Calculated properties

crystal & case & theory & remark & desorption energy of the gaseous product [eV] \\
\hline
clean m-ZrO₂(001) & etch step *OH + *OH → *O + H2O(g) (H2O forming from OH and a neighbouring OH; once the site has reacted with 2 HBr), 1.07 nm² surface cell & ωB97M-V//r²SCAN+rVV10 & not checked against measurements; the product is barely a minimum; the surface is metastable, as it has a lower form & 1.22 \\
hydroxylated α-cristobalite SiO₂(101) (4.9 OH/nm², single silanols) & etch step (*O)SnF3 + H2O(g) → *OH + SnF3(OH)(g) (H2O breaking the last Sn-O back bond; once the site has reacted with 2 HF; Sn in place of the reacting Si atom; the site also has a dative bond to *OH), 1.63 nm² surface cell & r²SCAN+rVV10 & not checked against measurements; a better way to the gas may need less; other bonds change too & 1.81 \\
Si(100)-(2×1), with one H on each dimer atom & reaction Si-H* + AlH3(NMe3) → Si-AlH2(NMe3)* + H2 (ligand exchange on a hydrogen-ended surface), 1.18 nm² cell & HSE06-D3(BJ)//r²SCAN+rVV10 with a CCSD(T) cluster correction & not checked against measurements; includes a rearrangement after desorption & -0.08 \\
(0001) surface of β-Si₃N₄ with 6.0 NH₂ nm⁻² and 6.0 NH nm⁻² & etch step (*N)2(*NH)Si(NH2) + HF(g) + NH3(g) → (*N)(*NH)SiF(NH2) + *NH + NH3(g) (HF breaking the Si-N back bond (to *N), with NH3 as the proton's relay), 1.50 nm² surface cell & ωB97M-V//r²SCAN+rVV10 with a CCSD(T) cluster correction & not checked against measurements; a better way to the gas may need less & 0.30 \\
bare β-Ga2O3(010) & etch step *Ga + *OH + HBr(g) → *Ga-Br + H2O(g) (HBr turning OH into H2O; once the site has reacted with 1 HBr), 1.37 nm² cell & HSE06-D3(BJ)//r²SCAN+rVV10 & not checked against measurements; includes a rearrangement after desorption; the surface is metastable, as it has a lower form & 1.24 \\
α-Al₂O₃(0001), hydroxylated, 15.3 bridging OH groups/nm² & reaction O-H* + CoCp(CO)2 → O-Co(CO)2* + CpH (first ligand exchange), 1.37 nm² surface cell & r²SCAN+rVV10 & not checked against measurements; includes a rearrangement after desorption; other bonds change too & -0.93 \\